isolated Ti atom on unsupported graphene with a divacancy whose rim has 4 C sites occupied by N by HSE06+rVV10 on r2SCAN+rVV10 geometries (remark: not checked against measurements; leaving the opening costs more) → activation energy for penetration of the sheet from the site where it lands 0.19 eV
TaN (tantalum nitride) (space group No. 187), freestanding (11-20) thin film (t = 1.76 nm), 12 monolayers by PBEsol on rescaled r2SCAN geometries (remark: this method missed its lab check on elements' work functions) → workfunction ϕ 4.42 eV
Pd-In compound Pd2In3 (space group No. 164), r2SCAN-relaxed structure by HSE06 → average Fermi velocity 11.5 ×10⁵ m/s
dissociation of adsorbed Al(CH3)3Cl into adsorbed Al(CH3)3 and Cl on the Al/Ir-terminated IrAl(110) surface by r2SCAN+rVV10//rev-vdW-DF2 (remark: the same calculation in rev-vdW-DF2 missed its lab check; further bonds break past the saddle) → intrinsic activation energy of the surface step, from the adsorbed reactant 0.12 eV
Mo/N-terminated β-Mo2N(001) covered with atomic fluorine, 1.08 nm² of surface per periodic cell by rev-vdW-DF2 (remark: the surface itself rearranges) → work function at a coverage of 16.7 per nm² 7.29 eV, Bader net charge per adsorbed species (mean) at 16.7/nm² -0.58 e
reaction 2 Rh(Me-amd)(CO)2(g) + 9 AlH3(N(CH3)3)(g) → Rh2Al9(s) + 2 CH3NC(CH3)NCH2(g) + 9 N(CH3)3(g) + 4 CO(g) + 29/2 H2(g), Me-amd: N,N'-dimethylacetamidinate by ωB97M(2) with measured sublimation enthalpies and rev-vdW-DF2's formation energy of the solid (remark: the same calculation in ωB97M-V missed its lab check) → ΔH(298 K) of reaction -0.33 eV
NiAl (space group Pm-3m), Ni-Al divacancy by RPBE (remark: the same calculation in r2SCAN missed its lab check on diffusion in compounds; its lowest form is 2 × Ni vacancy plus Ni on Al's site) → effective defect formation energy in the stoichiometric compound at 300 °C 1.64 eV
pair of neutral Hg and Bi atoms in vacuum, ΔE = E_pair − ΣE_atom, lowest electronic state identified by scalar-relativistic ωB97M-V (remark: not checked against measurements) → E_int at R = 0.45 Å 8520.4 eV, E_int at R = 0.5 Å 5971.5 eV, E_int at R = 0.6 Å 3197.3 eV, E_int at R = 0.7 Å 1838.5 eV, E_int at R = 0.8 Å 1098.3 eV, E_int at R = 0.9 Å 678.1 eV
one He atom on free-standing graphene with a divacancy by r2SCAN+rVV10 (remark: r2SCAN+rVV10 missed its lab check on the few such cases measured) → energy of the penetration transition state with respect to the free gas 3.00 eV, physisorption energy (negative if bound) -0.016 eV, energy difference between the permeation transition state and the physisorbed state 3.02 eV
P21/c HfO2 with 6.25% of the cations replaced by Si, epitaxial constraint: polar phase (001), biaxial strain +1%, orientation of lowest energy for this phase, 1 SQS, Hf30Si2O64 by PBEsol (remark: not checked against measurements; the polar phase is strongly distorted) → energy relative to the polar orthorhombic Pca2_1 film -56.2 meV per formula unit
gaseous Ru(dmbd)(CO)⁺, doublet, cation of: carbonyl(2,3-dimethylbutadiene)ruthenium by ωB97X-D3(BJ) → zero-point energy 4.177 eV
HCl on Al-terminated RuAl(100) by rev-vdW-DF2 → d(Cl–H) in the adsorbate 1.35 Å
layer of SiCl adsorbed on the molybdenum/silicon-terminated (110) face of tetragonal-phase MoSi2, 1.25 nm² of surface per periodic cell by rev-vdW-DF2 (remark: at best metastable in rev-vdW-DF2) → work function at a coverage of 8.8 per nm² 5.48 eV, Bader net charge per adsorbed species (mean) at 8.8/nm² -0.06 e
OH on α-cristobalite SiO2(101) with 4.9 F/nm², intact molecule, surface coverage 0.61 nm^-2 by r2SCAN+rVV10 → E_def,surf 0.02 eV, adsorbate strain energy (distortion/interaction analysis) 0.00 eV, interaction energy (E_int) of the distorted fragments, adsorbate and surface -0.31 eV, nonlocal dispersion component of E_ads -0.09 eV, ΔZPE_ads 0.05 eV, highest harmonic wavenumber of the adsorbate 3706 cm-1
amorphous InGaZnO4 with a low mass density of 5.53 g cm⁻³, interstitial H (charge -1) by r²SCAN (remark: not checked against measurements; a learned potential made the glass; without the cell's charged background, about 0.2 eV higher per unit of positive charge; with the core hole its sign may differ; some sites include a lasting rearrangement of the glass; most sites probably have a lower form) → site-averaged initial-state chemical shift of the O 1s binding energy (mean for neighbouring O atoms up to 4 Å from the defect, relative to their own defect-free values, 31 defect sites) -0.16 eV, initial-state O 1s binding energy shift (averaged over O atoms within 4 Å of the defect, relative to the same atoms in the defect-free structure, minimum of 31 sites) -0.27 eV, maximum over 31 defect sites of the mean initial-state O 1s core-level binding-energy shift of O atoms within 4 Å of the defect, relative to the same atoms without the defect 0.04 eV
H-covered Ge(001)-2×1, reaction SiH4(g) + H* → SiH3* + H2(g) (exchange with a surface group; the molecule's Si atom gives one of its own H atoms to the leaving group, and takes the surface's) at a surface Ge atom, cell cross-section 2.56 nm² parallel to the surface by transition-state theory on RPBE//r2SCAN+rVV10 (remark: not checked against measurements) → log₁₀ of the rate of crossing the barrier from the gas, per free site, in s⁻¹, at p = 1 Torr and T = 300 °C -15.5, log₁₀ of the rate of crossing the barrier from the gas, per free site, in s⁻¹, at p = 1 Torr and T = 400 °C -12.3, log₁₀ of the rate of crossing the barrier from the gas, per free site, in s⁻¹, at p = 1 Torr and T = 500 °C -10.0
Si vacancy on Ni/Si-terminated fluorite NiSi2(331), ideal surface with the energetically preferred termination by RPBE (remark: the same calculation in r2SCAN missed its lab check on pure metals' adatoms; which defect holds an off-stoichiometry is unsure; this ideal face wouldn't be stable in equilibrium) → activation energy for diffusion along [-110] (formation + migration), stoichiometric crystal at 300 °C 1.67 eV, E_a of diffusion ⊥ [-110], formation energy included, stoichiometric crystal at 300 °C 2.31 eV
wurtzite GaN with 41.7% Y on the cation sublattice, unstressed, one Ga28Y20N48 SQS, uniform polarity inversion across the flat-layer hexagonal state by LDA → P_s = ΔP/2 along the c axis 101.1 μC/cm2
beta-Ga2O3 (space group C2/m), Ge on Ga's site next to a vacancy of Ga, charge 0, spin 1, on the Ga site with 4 O at a mean 1.84 Å and the Ga site with 4 O at a mean 1.84 Å, about C2h symmetry, nucleus: Ga with 4 O at 1.83 to 1.86 Å, 4.28 Å from the atom with the most spin, mean of 2 alike by HSE06 (remark: the isotropic part lacks core polarization) → ⁶⁹Ga principal hyperfine coupling constant (smallest in magnitude) -1.68 MHz, gallium-69 hyperfine parameter along the principal axis of second-strongest coupling -2.09 MHz, largest-magnitude principal value of the ⁶⁹Ga hyperfine tensor -2.20 MHz
amorphous multicomponent oxide with In, Ga and Zn cations in a mole ratio of 4:2:3, In atom (bonded to 5 O and 1 H; to 5 O without the defect; 1.87 Å from the defect) at interstitial H (charge -1; as H on metal; nearest metals Zn at 1.8 Å, In at 1.9 Å, Zn at 3.0 Å, Zn at 3.1 Å and In at 3.2 Å) by HSE06 on r2SCAN geometries (remark: such values missed their lab check, which had only other elements; a learned potential made the glass; usually not the lowest form at this charge) → C_Q(¹¹⁵In) 120 MHz
surface reaction Al(CH3)2ClI* + ScI2* ⟶ Al(CH3)ClI* + Sc(CH3)I2* on the Al/Sc-terminated Al3Sc(111) slab by harmonic transition-state theory on RPBE//rev-vdW-DF2 (remark: close to its periodic image, so may depend on the cell's size; the barrier may be too low, as DFT didn't follow the whole path; a lower minimum lies just before the saddle; only an estimate, as no saddle converged) → log10 of the forward rate constant in s⁻¹ at 200 °C, per site at unit coverages 0.6, log10 of the forward rate constant in s⁻¹ at 300 °C, per site at unit coverages 2.7, log10 of the forward rate constant in s⁻¹ at 400 °C, per site at unit coverages 4.2
reaction Ru(tmm)(CO)3(g) + 11/3 O3(g) → Ru(s) + 4 CO2(g) + 3 CO(g) + 3 H2O(g), tmm: trimethylenemethane by ωB97M-V with measured sublimation enthalpies (remark: this method missed its lab check) → ΔH(298 K) of reaction -30.15 eV
HfO2 on Al2O3 (both amorphous), O atom (bonded to 3 Hf at 2.04 to 2.21 Å; 5.0 Å from the defect's centre; 4.3 Å into the amorphous HfO2 from the interface) at an O vacancy (charge +1; spin moment 1 μB; 1.7 Å into the amorphous HfO2 from the interface) in a stack by r2SCAN ΔSCF on HSE06 geometries (remark: atoms' shifts narrowly missed their lab check; one small model of the interface; the mean of any spin-split line; includes a wider rearrangement of the stack; the carrier is trapped on other atoms nearby) → O 1s CLS vs. mean BE inside defect-free a-HfO2 0.55 eV
AlMe2Cl adsorbed on hydroxylated rutile SnO2(110), with 4.7 terminal OH and 4.7 bridging OH per nm², coverage 0.78 per nm², intact by RPA@PBEsol//r2SCAN+rVV10 (remark: not checked against measurements; depends on the slab's thickness; counts from the monomer, though the vapour can be largely dimers; at best metastable, as a reacted form is lower in r2SCAN+rVV10; a bond of the surface opens) → adsorption energy, defined as E(adsorbate/surface) − E(surface) − E(free adsorbate) -1.59 eV